Calculated properties

hybrid DFT (HSE06) predicts that SnGeS₃ (100) (space group P2₁/c, monoclinic) (outermost layer S, subsurface Ge, from the bulk band edges) has an ionisation energy of 5.9 eV.
hybrid DFT (HSE06) predicts that a random alloy of SnSe0.75Te0.25 (space group Pnma) has a calculated bandgap of 1.0 eV.
r2SCAN+rVV10 on a learned potential's paths predicts that migration of the lead vacancy in litharge (lead(II) oxide) (ion charge: 2, path: the easiest that leads in all three directions) has an E_m (3D) of 2.09 eV.
r2SCAN+rVV10 gives Ge₂Sb₂Se₅ (0001) (space group P3̄m1, trigonal) (outermost layer Se, subsurface Sb) a surface energy per unit area of 0.2 J/m².
DFT (r2SCAN) predicts that Mg₂Pd₃Cu (0001) (space group P3̄m1, trigonal) (outermost layer Mg, subsurface Pd) has a work function of 3.2 eV.
DD-RSH-CAM gives Vac_Se in AgAlTeSe (space group I2₁2₁2₁, orthorhombic) a trap level E_t − E_v (+2/0) of 0.91 eV, a trap depth E_c − E_t (+2/0) of 1.61 eV, a trap level E_t − E_v (0/-1) of 1.88 eV, a trap depth E_c − E_t (0/-1) of 0.63 eV, a trap level E_t − E_v (-1/-2) of 2.37 eV and a trap depth E_c − E_t (-1/-2) of 0.14 eV.
hybrid DFT (HSE06) predicts that a random alloy of Zn0.5Fe0.5Cr2O4 (space group Fd-3m) has a calculated bandgap of 3.0 eV.
hybrid DFT (HSE06) predicts that P_Te in zinc-blende cadmium telluride (remark: the host may rearrange around P_Te(+1)) has a trap level E_t − E_v (+1/-1) of 0.13 eV and a trap depth E_c − E_t (+1/-1) of 1.38 eV.
hybrid DFT (HSE06) gives the (001) surface of InSb2S4Cl (space group C2/m) (ending in SbS over S, from the bulk band edges) an electron affinity (EA) of 3.6 eV.
DFT (r2SCAN) predicts that a dilute Al solute in Ru9Zn7Sb8 (space group Fm-3m) (remark: it replaces Zn) has a dissolution enthalpy under solute-saturated conditions of 0.17 eV and a solute misfit volume of 0.7 Å³ per solute atom.
hybrid DFT (HSE06) predicts that Cu_Cd in stannite-type Cu₂CdSiTe₄ has a trap level E_t − E_v (0/-1) of 0.04 eV and a trap depth E_c − E_t (0/-1) of 1.25 eV.
r2SCAN+rVV10 with HSE06 band edges gives F_S in beta-germanium disulfide (space group P2₁/c, monoclinic) (on the 4e position, fractional coordinates 0.22, 0.04, 0.38) (remark: further charges may be stable) a trap level E_t − E_v (+1/-1) of 1.93 eV and a trap depth E_c − E_t (+1/-1) of 1.54 eV.